When the (001) surface of rock-salt HfN (Fm-3m) (11.3 Å film) is calculated with PBE (remark: doubtful: it includes the strain energy of another functional's geometry), the surface energy per unit area is 1.42 J m-2.
When a (101) slab of calcium cobalt arsenide CaCo2As2 (I4/mmm) (3.7 Å film) is calculated with PBE, the surface energy per unit area is 0.94 J m-2.
When a (11-20) slab of Al2 As2 Ga1 P1 (P3m1) (5.9 Å film) is calculated with PET-MAD-S 1.6 (machine-learned potential), the surface energy per unit area is 0.89 J m-2.
We ran PBEsol on a (11-20) slab of tantalum indium selenide TaInSe2 (P-6m2) (10.2 Å film) and found that its surface energy per unit area is 0.89 J m-2.
We ran PBE on the (001) surface of Ag2Cd (Immm) (13.5 Å film) and found that its surface energy per unit area is 0.84 J m-2.
We ran PBE on a (001) slab of palladium nickel silicide PdNiSi2 (P21/m) (5.9 Å film) and found that its surface energy per unit area is 1.63 J m-2.
When a (100) slab of CrB-type SrSi (Cmcm) (4.8 Å film) is calculated with PBE+D3(BJ), the surface energy per unit area is 1.04 J m-2.
We ran PET-MAD-S 1.6 (machine-learned potential) on the (10-10) surface of hcp Pt (P63/mmc) (12.0 Å film) and found that its surface energy per unit area is 1.14 J m-2. In experiments on Pt (Fm-3m), the mean surface energy is 2.28 J/m² (solid at melting point).
When a (010) slab of hafnium zirconium oxide HfZrO4 (Pmmn) (8.9 Å film) is calculated with PBEsol, the surface energy per unit area is 1.57 J m-2.
When a (100) slab of strontium hafnium tin oxide Sr2HfSnO6 (I4/m) (11.4 Å film) is calculated with SevenNet-l3i5 (machine-learned potential), the surface energy per unit area is 1.11 J m-2.
We ran MACE-MPA-0 (machine-learned potential) on a (100) slab of lanthanum palladium arsenide LaPd2As2 (I4/mmm) (6.5 Å film) and found that its surface energy per unit area is 0.98 J m-2.
When a (001) slab of Ga-Al compound GaAl2 (I4/mmm) (5.9 Å film) is calculated with LDA (remark: doubtful: it includes the strain energy of another functional's geometry), the surface energy per unit area is 1.21 J m-2.